Calculated properties

r2SCAN predicts that the Nb_Ta defect in monoclinic Ti3Ta2C4 [C2/m, #12] (1 in 6) has an a of 10.21 Å, a lattice constant b of 3.108 Å, a c lattice constant of 7.532 Å, an avg. dopant–NN distance (4 neighbors) of 2.167 Å and a ΔV/V (per-atom volumes) of 0.137 %.
r2SCAN predicts that the Ta_Nb defect in palmierite-type Ba3Nb2O8 [R-3m, #166] (1 in 4) has an a of 6.065 Å, a c lattice constant of 21.36 Å, an avg. dopant–NN distance (4 neighbors) of 1.850 Å and a ΔV/V (per-atom volumes) of 0.114 %.
r2SCAN gives the Sn_Sb defect (8-fold site) in tetragonal SrMnSb2 [P4/nmm, #129] (1 in 16) (remark: not the ground state) an a of 4.431 Å, a c lattice constant of 11.80 Å, an avg. dopant–NN distance (8 neighbors) of 3.316 Å and a ΔV/V (per-atom volumes) of 0.184 %.
r2SCAN gives Zr2InN MAX phase an a of 3.290 Å and a c lattice constant of 14.92 Å. In the lab, it shows a = 3.27, c = 14.83 Å (MAX phase).
r2SCAN predicts that the Cr_V defect in A15 trivanadium silicide [Pm-3n, #223] (4.17% Cr) has an a of 4.669 Å and a ΔV/V (per-atom volumes) of -0.574 %.
r2SCAN predicts that the Al_Ga defect in tetragonal Ta2MoGa [P4/mmm, #123] (1 in 8) has an a of 3.340 Å, a c lattice constant of 5.937 Å, an avg. dopant–NN distance (14 neighbors) of 2.976 Å and a ΔV/V (per-atom volumes) of 0.163 %.
r2SCAN predicts that monoclinic ScIn2Al2N5 [Cm, #8] has an a of 10.28 Å, a lattice constant b of 3.127 Å and a c lattice constant of 7.684 Å.
r2SCAN gives the N_S defect (site 1 of 6) in monoclinic Hg2Zn5S6Se [Cm, #8] (16.7% N) an a of 12.86 Å, a lattice constant b of 3.715 Å, a c lattice constant of 11.83 Å, an avg. dopant–NN distance (4 neighbors) of 2.045 Å and a ΔV/V (per-atom volumes) of -6.952 %.
r²SCAN+D3(BJ) predicts that the Sb_Se defect (site 6 of 6) in triclinic ordered WSe1.5Te0.5 [P1, #1] (1 in 12) has an a of 3.371 Å, a lattice constant b of 5.815 Å, a c lattice constant of 13.93 Å, an avg. dopant–NN distance (3 neighbors) of 2.754 Å and a ΔV/V (per-atom volumes) of 1.291 %.
r2SCAN predicts that the P_Cu defect (site 2 of 2) in tetragonal Cu2ZnGeTe4 [I-4, #82] (25% P) has an a of 6.370 Å, a c lattice constant of 10.71 Å, an avg. dopant–NN distance (4 neighbors) of 2.678 Å and a ΔV/V (per-atom volumes) of -0.527 %.
r2SCAN predicts that the Al_Cd defect in monoclinic MgCdZn2O4 [P2/m, #10] (1 in 4) has an a of 5.277 Å, a lattice constant b of 3.127 Å, a c lattice constant of 5.318 Å, an avg. dopant–NN distance (6 neighbors) of 1.957 Å and a ΔV/V (per-atom volumes) of -0.916 %.
r2SCAN gives the La_Ti defect (site 2 of 2) in tetragonal TiAl3 (titanium trialuminide) [I4/mmm, #139] (25% La) an a of 3.922 Å, a c lattice constant of 36.48 Å, an avg. dopant–NN distance (12 neighbors) of 3.390 Å and a ΔV/V (per-atom volumes) of 12.48 %.